Computed values

non-crystalline LaSiOx (La:Si = 61:39) was studied in r2SCAN meta-GGA (remark: a learned potential made the glass), where its DC dielectric constant equals 16.1.
non-crystalline InGaWZnOx (In:Ga:W:Zn = 40:23:19:18) was studied in r2SCAN meta-GGA (remark: a learned potential made the glass), where its DC dielectric constant equals 16.2.
amorphous Sn68In16Zn16 oxide was studied in r2SCAN meta-GGA (remark: a learned potential made the glass), where its DC dielectric constant equals 15.1.
amorphous Hf50Lu39Si11 oxynitride with 13% N was studied in r2SCAN meta-GGA (remark: a learned potential made the glass), where its DC dielectric constant equals 17.7.
Within r2SCAN meta-GGA, non-crystalline HfScSiOx (Hf:Sc:Si = 73:18:9) (remark: a learned potential made the glass) is found to have a DC dielectric constant of 17.3.
Within r2SCAN meta-GGA, non-crystalline aluminum lanthanum oxide (Al₀.₆₈La₀.₃₂O₁.₅) (remark: a learned potential made the glass) is found to have a DC dielectric constant of 14.6.
non-crystalline AlHfOx (Al:Hf = 50:50) was studied in r2SCAN meta-GGA (remark: a learned potential made the glass), where its DC dielectric constant equals 13.7.
non-crystalline TiZrAlSiOx (Ti:Zr:Al:Si = 62:24:7:7) was studied in r2SCAN meta-GGA (remark: a learned potential made the glass), where its DC dielectric constant equals 23.9.
Within r2SCAN meta-GGA, non-crystalline SiMgAlCaOx (Si:Mg:Al:Ca = 51:23:21:5) (remark: a learned potential made the glass) is found to have a DC dielectric constant of 6.78.
non-crystalline HfScAlLaOx (Hf:Sc:Al:La = 48:23:19:10) was studied in r2SCAN meta-GGA (remark: a learned potential made the glass), where its DC dielectric constant equals 16.8.
amorphous Al57Hf43 oxide was studied in r2SCAN meta-GGA (remark: a learned potential made the glass), where its DC dielectric constant equals 13.9.
non-crystalline AlBSiOx (Al:B:Si = 39:36:25) was studied in r2SCAN meta-GGA (remark: a learned potential made the glass), where its DC dielectric constant equals 5.00.